Computed values

| Compound | Case | Theory | Remark | Calculated average energy above Ev of the dopant-induced gap band in the majority-spin channel [eV] | Calculated minimum energy E_min of the impurity-derived majority-spin gap states (vs. VBM) [eV] | Calculated majority-spin in-gap impurity band maximum above the valence band edge [eV] | Electron occupancy of the in-gap impurity band in the majority-spin channel [%] | Percentage germanium character of the dopant-induced in-gap band in the majority spin channel [%] | Combined contribution of the sites adjacent to the Ge dopant to the spin-majority defect band in the gap [%] |
|---|---|---|---|---|---|---|---|---|---|
| InAlP₂ in the P-4m2 structure with 3.12% substitution of Al by Ge (3.4×10²⁰ cm⁻³) | non-SOC calculation, ordered alloy host at its undoped r2SCAN lattice constants, periodic neutral impurity array | TASK on r2SCAN geometries | not checked against measurements | 1.86 | 1.66 | 1.92 | 99 | 30 | 46 |